First-principles data

At the LAK on r²SCAN geometries level, an O atom (bonded to 4 In at 2.08 to 2.59 Å) in a-In-Zn-O (cation ratio In:Zn = 1:1) (quenched structure 5, no defects) (remark: such values missed their lab check; a learned potential made the glass) shows a ¹⁷O C_Q of 2.38 MHz.
At the DFT-r2SCAN level, a N interstitial defect in HfZrO4 (space group #7) (spin magnetic moments of 1 and 0 μB in charge states -2 and -3, respectively) (remark: one charge is never the lowest (negative U); the same atoms are lower as another defect; such values missed their lab check) shows a spectral width of the emission at T = 0 K (e⁻ capture, initial q = -2) of 0.57 eV.
At the HSE06 (relaxed in HSE06) level, an O vacancy in amorphous In-Ga-Sn oxide (In:Ga:Sn = 1:1:1) (remark: a learned potential made the glass; not checked against measurements; the RPA puts such levels lower in energy; some of its traps are shallow in r2SCAN, and may ionise in a larger cell) shows a transition energy E(+2/0), standard deviation over sites of 0.45 eV, a σ[ε(+2/0)] over sites, any downhill hops included for each charge state of 0.44 eV and a standard deviation among sites of the +2/0 charge transition level, both charge states confined to one site of 0.35 eV.
According to DFT-HSE06, the Cl–Hf complex (Cl_O–Hf_Al) in alpha-Al2O3 (space group #167) (charge +1, spin 1/2, about C1 symmetry, nucleus: Cl with 3 Al at 2.13 to 2.27 Å and 1 Hf at 2.37 Å, part of the defect, 2.37 Å from the atom with the most spin) (remark: the isotropic part lacks core polarization; in a test radical the isotropic part was over 25% off the all-electron value) has a ³⁵Cl isotropic hyperfine coupling constant of -1.00 MHz and an anisotropic ³⁵Cl hyperfine parameter b (A∥ = a + 2b) of 1.37 MHz.
According to transition-state theory on r²SCAN+rVV10, the reaction Si-H + CH3OH → Si-OCH3 + H2 of one molecule with one Si-H bond in hydrogenated amorphous silicon, with 10% H (modelled as H12Si108) (at one 1.49 Å bond picked for a low product, with the attacked Si bonded to 1 H and 3 Si, and the leaving H to 1 Si) (remark: not checked against measurements; a learned potential made the glass; may be several orders of magnitude too high; no tunnelling or back reaction) has a base-10 logarithm of the unimolecular rate constant in s⁻¹ for reaction of the pre-reactive complex at 25 °C of -8.5.
According to PBEsol at r²SCAN's lattice, the P–vacancy complex (P_C–V_Si) in 4H-SiC (4H host, defect with charge -3 and trigonal C3v symmetry) has an interatomic distance d_P–Si from the defect P, averaged over 3 adjacent Si atoms of 2.223 Å.
At the B3LYP-D4/C-PCM level, TS1 in water for HF, accompanied by HCl, cleaving the Si-N bond of Si(NH2)2(OH)-NH2 (cluster model for silicon nitride) (3 further explicit waters, etchant at 1 mol/L, its parts already together, associative path; at this point: Si-O forms) shows a Si-N bond distance (bond to the leaving group) of 1.832 Å, a modulus of the imaginary frequency ω_i of 66 cm-1, a silicon–oxygen separation along the forming bond of 2.948 Å and an angle between the forming bond and the leaving-group bond of 165 °.
According to r²SCAN molecular dynamics, the F PKA in AlF3 (α-AlF3, recoil atom with 2 Al neighbours, 176 atoms, 0 K, launched along [0.76 0.24 -1 0.91] at 28° to the nearest bonded neighbour, passing 0.7 Å from the F atom 5.0 Å along the track) (remark: not checked against measurements) has a TDE for any surviving defect of 44.8 eV and a TDE for Frenkel pair production (PKA or any other atom) of 44.8 eV.
At the r²SCAN ΔSCF level, an O atom (neighbours Ga at 1.75 Å (which has 4 O), Ga at 1.80 Å (4 O); 2.48 Å from the defect) at an O vacancy holding two H (charge 0; as two H on metals; the missing O was bonded to 3 Ga; nearest metals Ga at 1.9 Å, Ga at 2.2 Å, Ga at 2.6 Å, Ga at 2.7 Å and Ga at 2.9 Å) in am-Ga2O3 (remark: not checked against measurements; a learned potential made the glass) shows a XPS chemical shift ΔE_b of the O 1s level relative to its mean in the defect-free film of -0.95 eV.
At the HSE06 ΔSCF on r²SCAN+rVV10 geometries level, a C atom (in a molecule with no bond to the surface; bonded to 3 H and C) of intact adsorbed BuNH2 on α-cristobalite SiO2(101) slab terminated by 2.4 Me3SiO and 2.4 OH groups per nm² of surface (at a coverage of 0.61/nm²) (remark: its lab check passed, but had no case like this; one of several forms of this termination) shows an E_B(C 1s) (adsorbate-free surface E_vac = 0, calibrated to one experimental line) of 290.08 eV.
At the transition-state theory on HSE06-D3(BJ)//r²SCAN+rVV10 with a ωB97M-V cluster correction level, the reaction Ga(CH3)2* + H* → GaCH3* + CH4(g) (elimination from an adsorbed fragment; the group's CH3 leaves with the other site's H) at two bonded surface atoms (Ge-Ga(CH3)2 and Ge-H) on otherwise hydrogen-covered (110) surface of silicon (simulation box cross-sectional area: 1.25 nm2) (remark: not checked against measurements) shows a log₁₀(k/s⁻¹) for barrier crossing at 400 °C of -2.9, a log₁₀(k/s⁻¹) for barrier crossing at 600 °C of 0.8, a log₁₀(k/s⁻¹) for barrier crossing at 800 °C of 3.0 and a log₁₀(k/s⁻¹) for barrier crossing at 1000 °C of 4.6.
According to DFT-HSE06, interstitial H near the interface of SiO2 on Si0.75Ge0.25(110) strained to Si (9.5 Å into the Si0.75Ge0.25 from interface 2, bonded to 2 Si at charge +1, bonded to 1 Si at charge -1) (remark: one site in one model; a metastable level; this method missed its lab check) has an ε(0/-1) − E_VBM, a-SiO2 of 4.06 eV and a conduction band minimum of amorphous SiO2 minus the (0/-1) charge transition level of 3.42 eV.
According to DFT-PBEsol, Ga at the Σ9 (114)[1-10] symmetric tilt grain boundary in bcc Mo (one solute atom per 0.84 nm²) (remark: only its sign in r2SCAN was checked against measurements) has a solute-induced change in the work of separation per solute atom in the Rice-Wang model, lowest-energy site on either fracture surface (negative = embrittling) of -1.13 eV.
At the HSE06-D3(BJ)//r²SCAN+rVV10 level, the reaction Ga(OiPr)* + Cl* + iPrOH(g) → Ga(OiPr)2* + HCl(g) at a top Ga atom (originally bonded to 3 N and 2 Cl) on Cl-covered GaN(0001) having three Cl atoms for each four uppermost Ga (periodic surface cell, 1.05 nm² in area) (remark: not checked against measurements; a state may be metastable; the polar slab has an unscreened field) shows a ΔE_uptake of the ligand of 0.90 eV.
According to LAK on r²SCAN geometries, an O atom (bonded to 2 In and 1 Ga at 1.85 to 2.16 Å) in amorphous In-Ga oxide (In:Ga = 2:1) (defect-free, quenched sample 6) (remark: such values missed their lab check; a learned potential made the glass) has a ¹⁷O C_Q of 4.31 MHz.
According to rev-vdW-DF2, dissociation of adsorbed C2H2 into 2 adsorbed CH on the Co/Si-terminated CoSi2(110) surface (remark: this method missed its lab check) has an E_a from the adsorbed reactant of 1.82 eV and a saddle-point energy with respect to the gaseous reactant of -0.84 eV.